When HfZrGe2O8 (space group I-4m2) (+3% biaxial strain in the (100) plane, other dimensions held) is calculated with ωB97X, the computed E$_g$ (direct) is 10.94 eV.